Simulation summary

* gaseous MoCp(allyl)(CO)2, name: (allyl)dicarbonyl(cyclopentadienyl)molybdenum: PBE0-D3(BJ)//ωB97X-D3(BJ) (remark: not checked against measurements) vertical ionization energy 7.10 eV, adiabatic ionisation energy 6.81 eV, adiabatic electron affinity (rearranged anion) 0.27 eV, anion VDE (rearranged anion structure) 2.36 eV
* InGaZnO4 with an amorphous structure, In atom (bonded to 6 O at 2.11 to 2.28 Å), defect-free, melt-quenched sample 5: LAK on r2SCAN geometries (remark: such values missed their lab check, which had only other elements; a learned potential made the glass) ¹¹⁵In nuclear quadrupole coupling constant (C_Q) -147 MHz
* electron-impact dissociative attachment of TaHCl4 gas forming TaHCl3 and Cl⁻: PBE0-D3(BJ)//ωB97X-D3(BJ) (remark: not checked against measurements) thermochemical threshold at 0 K 0.48 eV
* α-cristobalite SiO2(101) with 4.9 single silanols per nm², reaction In-O-H* + HfCl4 → In-O-HfCl3* + HCl (next cycle's ligand exchange; following O-H* + InMe3 → O-InMe2* + CH4 and then O-InMe2* + H2O → O-InMe(OH)* + CH4 and then O-InMe(OH)* + H2O → O-In(OH)2* + CH4; the grafted In is bonded to one O and one OH of the surface), 1.63 nm² cell: r2SCAN+rVV10 (remark: not checked against measurements) E_ads before reaction (negative = bound) -2.13 eV, E(separated products) − E(separated reactants) -0.49 eV, energy of reaction from isolated reactants to isolated products, at the best site identified -0.63 eV, ΔE_rxn from the separated reactants to the adsorbed products, prior to desorption -0.83 eV, desorption energy of the volatile product 0.34 eV
* otherwise H-covered 3C-SiC(001)-2×1, band of the Si-H stretch of SiH bonded to two C and Si (one mode per cell) at the reacting site after the step C2H2(g) → C2H2* (at the two atoms of one dimer (bare Si and bare Si)), 1.5 nm² supercell: DFT-PBEsol (remark: the product may have lower forms) avg. bond length (stretching bonds) 1.506 Å
* a (110) superlattice of rutile TiO2 and ZrO2, 3 and 1 cation planes in turn, stress-free, space group Pm, the ideal rutile cell's axes a ≤ b: DFT-PBEsol (remark: not checked against measurements; the rutile cell can't hold a distortion that may lower it; functionals give different space groups; the cell is polar, so this may be a frozen ferroelectric's response; undoped rutile TiO2 comes out much too soft) ionic polarisation using formal charges 8.3 μC/cm²
* adsorbate-free TiN(100), ordered monolayer of the carboxylic acid C5H10O2 (R-COOH → RCOO* + ½ H2, R = butyl), 3.74 × 10¹⁴ molecules/cm², 1 per cell: rev-vdW-DF2 (remark: not checked against measurements) energy of reaction per attached molecule starting from the unfunctionalised substrate and the gas (negative if downhill) -2.54 eV, monolayer formation energy per unit area from the uncoated surface and the gas (negative if favourable) -9.5 eV/nm², WF of the uncoated surface 3.20 eV
* reaction O2* → 2 O* on Ru(0001) precovered with 1.3 dmbd per nm², 1.59 nm² cell, dmbd: 2,3-dimethylbutadiene: rev-vdW-DF2 (remark: this method missed its lab check on clean surfaces' barriers; any barrier to entering the layer is left out) apparent activation barrier, referenced to the gas-phase reactant -2.29 eV